Computed values

1. orthorhombic La$_{2}$PtGe$_{3}$ [Imm2], on the lattice of La2PtSi3: HSE density of states within about 0.2 eV of the Fermi level 0.356 states/eV per atom
2. hexagonal TiNbCAs [P6$_{3}$mc]: HSE12+SOC density of states within about 0.2 eV of the Fermi level 0.172 states/eV per atom